Simulation summary

formula	case	method	result
transition state of the gas-phase protolysis V(N(CH3)2)4 + CH3OH → V(N(CH3)2)3(CH3O) + HN(CH3)2	on the doublet potential energy surface	ωB97X-D3(BJ)	V-N distance (breaking bond) 2.04 Å; V-N Mayer bond order (breaking bond) 0.73; H-O distance (breaking bond) 1.12 Å; H-O Mayer bond order (breaking bond) 0.58; V-O distance (forming bond) 2.22 Å; V-O Mayer bond order (forming bond) 0.40
gaseous V(NtBu)Cl3⁻	doublet, anion of: (tert-butylimido)trichlorovanadium	ωB97X-D3(BJ)	V-N distance 1.615 Å; V-Cl distance (center to ligand) 2.279 Å; smallest Cl-V-Cl angle 101 degrees; largest Cl-V-Cl angle 115 degrees; smallest Cl-V-N angle 103 degrees; largest Cl-V-N angle 116 degrees